{"formula": "rubidium lithium sulfate", "sg": "F-43m", "xc": "DFT (PBEsol)", "G_Hill [GPa]": 14.63, "Young's modulus (Voigt–Reuss–Hill average) [GPa]": 39.44, "stiffness matrix element C11 [GPa]": 51.79, "stiffness matrix element C12 [GPa]": 38.94, "stiffness matrix element C44 [GPa]": 25.15}
{"formula": "MoHfTa2P4", "sg": "P3m1", "case": "constrained to the Ta2NbMoP4 lattice", "xc": "r²SCAN+SOC", "density of states N(E) averaged over approximately E_F ± 0.2 eV [states/eV per atom]": 0.261}
{"formula": "CaCu5-type Pt5Sr", "xc": "DFT (PBEsol)", "formation energy [eV per atom]": -0.51}
{"formula": "ordered CuNiAs0.5P0.5", "sg": "P4mm", "xc": "DFT (r2SCAN)", "formation energy [eV per atom]": -0.19}
{"formula": "GaAlB2N4", "sg": "Amm2", "case": "-0.8% biaxial strain in the (001) plane", "xc": "hybrid DFT (HSE06)", "calculated E_g^dir [eV]": 4.551}
{"formula": "Al5Rh4Ir", "sg": "P4/m", "xc": "DFT (PBEsol)", "density of states N(E) averaged over approximately E_F ± 0.2 eV [states/eV per atom]": 0.288, "G_Hill [GPa]": 110.2, "Young's modulus (Voigt–Reuss–Hill average) [GPa]": 283.2, "stiffness matrix element C11 [GPa]": 362.0, "stiffness matrix element C12 [GPa]": 135.9, "stiffness matrix element C13 [GPa]": 159.8}
{"formula": "Ba2In2O5", "sg": "I-42m", "xc": "DFT (PBEsol)", "total (electronic + ionic) dielectric constant": 16.2}
{"formula": "GaAlN2", "sg": "R-3m", "case": "+0.8% uniaxial strain along [11-20]", "xc": "TASK", "calculated band gap E_g [eV]": 3.93}